* Ba₄Cr₂TaS₉ (P321, no. 150): HSE06 hybrid DFT calculated electronic band gap 1.18 eV
* CuMnInTe₃ (Cm, no. 8): HSE06 hybrid DFT calculated electronic band gap 1.56 eV
* Mn₅VO₈ (C2/m, no. 12): HSE06 hybrid DFT calculated electronic band gap 2.48 eV
* BaPd(SO₄)₂ (C2/m, no. 12): HSE06 hybrid DFT calculated electronic band gap 3.33 eV
* PtScF₇ (P2₁/c, no. 14): HSE06 hybrid DFT calculated electronic band gap 4.41 eV
* CuAl₂ (Pnma, no. 62): r2SCAN meta-GGA calculated electronic band gap 0.00 eV; vs experiment: CuAl2 (CuAl2 type, I4/mcm): band gap = 0 eV (a metal, no gap)
* Bi2InTaO7 (Imma): r2SCAN meta-GGA calculated electronic band gap 2.53 eV; vs experiment: Bi2InTaO7 (Fd-3m): band gap = 2.81 eV
* Ra₃CdGe₂O₈ (P3̄m1, no. 164): HSE06 hybrid DFT calculated electronic band gap 4.43 eV
* TlInS (P21/m): HSE06 hybrid DFT calculated electronic band gap 0.19 eV
* LaRuZn (P21/c): r2SCAN meta-GGA calculated electronic band gap 0.00 eV
* C₆H₈N₂O₄ (P2₁/c, no. 14): HSE06 hybrid DFT calculated electronic band gap 4.59 eV
* NaAu₂O₄ (I4₁/a, no. 88): HSE06 hybrid DFT calculated electronic band gap 0.00 eV